Computed values

- NaBa7Fe2Ti3Nb3O24 [R3m]: PBEsol+U piezoelectric coefficient e$_{33}$ along the direction of its maximum 6.64 C m⁻², maximum longitudinal piezoelectric coefficient d$_{33}$ 38.6 pC/N, maximum piezoelectric voltage constant g$_{33}$ 31.0 mV m/N, highest piezoelectric charge constant in shear 71.4 pC/N, d$_h$ 25.8 pC/N, max. k_t² 16.3 %
- LiSrAsO4 [P63]: r2SCAN piezoelectric coefficient e$_{33}$ along the direction of its maximum 0.04 C m⁻², maximum longitudinal piezoelectric coefficient d$_{33}$ 1.5 pC/N, maximum piezoelectric voltage constant g$_{33}$ 17.6 mV m/N, highest piezoelectric charge constant in shear 2.6 pC/N, max. k_t² 0.0 %, minimum principal piezoelectric strain coefficient for a field along the polar axis -1.5 pC/N